| Formula | Symmetry | Case | Functional | Result |
|---|---|---|---|---|
| Y6BiO12 | R-3 | -2.4% uniaxial strain along [0001] | r2SCAN+SOC | theoretical band gap 0.0 eV |
| TlMgZnBO3Br2 | R3 | - | HSE06 | V/N 24 Å³/atom |